* HfNi₃ intermetallic (space group I4/mmm): r2SCAN current spin polarisation (positive for majority spin) 0.00 %, minimum plasma energy ħω_p over all directions 1.45 eV, highest Drude plasma frequency along any direction 3.81 eV, product of bulk resistivity and electron mean free path 21.9 10⁻¹⁶ Ω m², ρ × λ (best axis) 15.9 10⁻¹⁶ Ω m², ρ × λ (worst-case axis) 87.6 10⁻¹⁶ Ω m²
* MnCo6Al5 (space group Cmmm): r2SCAN current spin polarisation (positive for majority spin) 0.00 %, minimum plasma energy ħω_p over all directions 1.72 eV, highest Drude plasma frequency along any direction 3.88 eV, product of bulk resistivity and electron mean free path 19.0 10⁻¹⁶ Ω m², ρ × λ (best axis) 11.3 10⁻¹⁶ Ω m², ρ × λ (worst-case axis) 46.0 10⁻¹⁶ Ω m²
* Co₂BeAl intermetallic (space group Fm-3m): r2SCAN current spin polarisation (positive for majority spin) 0.00 %, minimum plasma energy ħω_p over all directions 5.87 eV, highest Drude plasma frequency along any direction 5.87 eV, product of bulk resistivity and electron mean free path 9.1 10⁻¹⁶ Ω m², ρ × λ (best axis) 9.1 10⁻¹⁶ Ω m², ρ × λ (worst-case axis) 9.1 10⁻¹⁶ Ω m²
* Ti₃TaNi₁₂ intermetallic (space group Im-3m): r2SCAN current spin polarisation (positive for majority spin) 0.00 %, minimum plasma energy ħω_p over all directions 3.00 eV, highest Drude plasma frequency along any direction 3.00 eV, product of bulk resistivity and electron mean free path 15.9 10⁻¹⁶ Ω m², ρ × λ (best axis) 15.9 10⁻¹⁶ Ω m², ρ × λ (worst-case axis) 15.9 10⁻¹⁶ Ω m²